First-principles data

We ran HSE06 on RbCuCl<sub>2</sub> [P4/nmm, tetragonal] (remark: without LO-TO splitting) and found that its top zone-centre optical mode is 242 cm⁻¹.

When Rb2Zn2OSe2 [C2/m] (+2% uniaxial strain along [100], other dimensions held) is calculated with HSE06, the theoretical smallest direct gap is 2.905 eV.

We ran HSE03 on PbCd<sub>5</sub>Se<sub>6</sub> [C2/m, monoclinic] (cell parameters taken from PbSn<sub>5</sub>Se<sub>6</sub>) (remark: doubtful: a control may not isolate what it is meant to, or may not be quite as described) and found that its theoretical smallest direct gap is 1.672 eV.

We ran SOGGA on ZnMnP [P4/nmm, tetragonal] and found that its DOS near E<sub>F</sub> (about ±0.2 eV) is 0.592 states/eV per atom, its spin polarization ratio near the Fermi energy is 0.83 % and its largest single-site spin moment (m<sub>max</sub>) is 0.745 μB.